a-InGaO (In:Ga = 2:1), O atom (neighbours Ga at 1.97 Å (which has 6 O), In at 2.06 Å (5 O), In at 2.22 Å (6 O), Ga at 2.30 Å (5 O); 2.05 Å from the defect) at an O vacancy (charge +2; the missing O was bonded to 2 In and 1 Ga; nearest metals In at 2.2 Å, In at 2.2 Å, Ga at 2.9 Å, In at 3.1 Å and Ga at 3.2 Å) | DFT (r2SCAN) (remark: such values missed their lab check; a learned potential made the glass) | quadrupole coupling C_Q of ¹⁷O 2.87 MHz | field-gradient asymmetry η 0.67
amorphous In-Ga-Zn oxide (In:Ga:Zn = 5:1:3), O atom (bonded to 3 In and 1 Zn; 1.73 Å from the defect) at interstitial H (charge -1; as a hydroxyl; nearest metals In at 2.5 Å, In at 2.5 Å, Zn at 2.5 Å, In at 2.6 Å and In at 2.7 Å) | DFT (r2SCAN) (remark: such values missed their lab check; a learned potential made the glass; it may ionize in a larger cell; metals trap two of the electrons, and in HSE06 such forms are almost never as stable as charge +1; includes a lasting rearrangement of the glass) | quadrupole coupling C_Q of ¹⁷O 3.24 MHz | field-gradient asymmetry η 0.88
a-GaZnO (Ga:Zn = 1:5), O atom (bonded to 4 Zn at 1.95 to 2.08 Å) (the lower in coupling of 2 such), defect-free, quenched sample 4 | HSE06 on r2SCAN geometries (remark: such values missed their lab check; a learned potential made the glass) | quadrupole coupling C_Q of ¹⁷O -1.63 MHz
amorphous phase of In-Ga-Zn-O with 2:1:3 cation stoichiometry, O atom (bonded to 3 In at 2.08 to 2.22 Å), defect-free, quenched sample 5 | DFT (r2SCAN) (remark: such values missed their lab check; a learned potential made the glass) | quadrupole coupling C_Q of ¹⁷O 3.50 MHz | field-gradient asymmetry η 0.28